DFT results

- MgCdSSe (space group P3m1), (11-20)-oriented surface, 8.3-Å-thick slab: r2SCAN electron affinity 3.66 eV
- beta-W-type Nb<sub>3</sub>In, neutral vacancy on the indium sublattice, In-rich case, periodic cell with 32 atoms: PET-OMAD-S (machine-learned potential) defect formation energy 3.09 eV
- Ga2TeSe (space group Cm): PBE+D3(BJ) hole mass (harmonic mean over directions) 0.296 m_e
- AgInSTe (space group R3m), (11-20)-oriented surface, 5.9-Å-thick slab: PBE+D3(BJ) work function 4.69 eV